Computed values

SrNiSn3 (I4mm) was studied in r2SCAN meta-GGA, where its resistivity times mean free path, ρλ (along c) equals 23.28 10⁻¹⁶ Ω m².

Ni₂LaP₂ (No. 139) (-1% biaxial strain in the (001) plane) was studied in AM05, where its density of states within about 0.2 eV of the Fermi level equals 0.357 states/eV per atom, its energy relative to the unstrained cell equals 2.395 meV/atom and its mean in-plane stress, positive in tension equals -2.624 GPa.

Na₂K₄PSb (No. 187) was studied in r2SCAN meta-GGA, where its formation energy equals -0.48 eV/atom.

Within HSE06 hybrid DFT, Ga2PAs (P3m1) (+3.38% shear strain between [11-20] and [1-100]) is found to have a lowest optical phonon at the zone centre (negative if imaginary) of 42.84 cm⁻¹.

NbRhAl2 (P4/mmm) was studied in HSE06 hybrid DFT, where its computed band gap equals 0.00 eV.

Within N12, AgAlTi₂ (No. 123) is found to have a lowest optical phonon at the zone centre (negative if imaginary) of 158.8 cm⁻¹.

Within vdW-DF3-opt2, rock-salt InSe (Fm-3m) (+2.25% biaxial strain in the (001) plane) (remark: doubtful: the k-mesh, or the interpolation on it, may be too coarse; without LO-TO splitting) is found to have a highest zone-center phonon frequency of 126 cm-1. In experiments on unstrained InSe (γ (3R), R3m), the highest zone-centre phonon is 225 cm⁻¹ (single crystal, A1 nonpolar mode, Raman scattering).

Cd₃MgS₄ (No. 156) was studied in DFT-LDA, where its lowest optical phonon at the zone centre (negative if imaginary) equals 35.14 cm⁻¹.

Ta2Si (I4/mcm) was studied in DFT-LDA, where its density of states within about 0.4 eV of the Fermi level equals 0.613 states/eV per atom.

GeTe₂ (germanium ditelluride) (No. 152) was studied in r2SCAN meta-GGA, where its computed smallest direct gap equals 0.659 eV.

inverse Heusler GaFeMn₂ (No. 216) (-2% biaxial strain in the (001) plane) was studied in r2SCAN meta-GGA, where its computed band gap equals 0.00 eV.

BaNiPF (P4/nmm) was studied in r2SCAN+rVV10, where its density of states within about 0.2 eV of the Fermi level equals 0.382 states/eV per atom.